Within harmonic transition-state theory on RPBE//rev-vdW-DF2, the reaction CH3CHI* → CH2CHI* + H* on Ru(0001) (remark: a reactant or product has no intact minimum; further bonds break past the saddle) is found to have a base-10 logarithm of the forward reaction rate constant in s⁻¹ at 200 °C of 13.0, a base-10 logarithm of the forward reaction rate constant in s⁻¹ at 300 °C of 13.1 and a base-10 logarithm of the forward reaction rate constant in s⁻¹ at 400 °C of 13.1.
the reaction CCHCHCHO* + O* → CCHCCHO* + OH* on Mo(321) was studied in harmonic transition-state theory on RPBE//rev-vdW-DF2, where its lg(kf/s⁻¹) at 200 °C, site-normalised, unit coverages equals -3.6, its lg(kf/s⁻¹) at 300 °C, site-normalised, unit coverages equals -0.7, its lg(kf/s⁻¹) at 400 °C, site-normalised, unit coverages equals 1.4 and its log10 of the backward rate constant in site⁻¹ s⁻¹ at 300 °C and unit coverages equals -1.8.
isomerization of the cyclic adsorbate cyclo[C(O)CCHCHCHCCH2CH2]* to ring-opened CCHCHCHCCH2CH2CO* on Rh(211) was studied in harmonic transition-state theory on RPBE//rev-vdW-DF2, where its base-10 logarithm of the forward reaction rate constant in s⁻¹ at 200 °C equals 1.6, its base-10 logarithm of the forward reaction rate constant in s⁻¹ at 300 °C equals 3.6, its base-10 logarithm of the forward reaction rate constant in s⁻¹ at 400 °C equals 5.0 and its log10 of the reverse rate constant in s⁻¹ at 300 °C equals -3.7.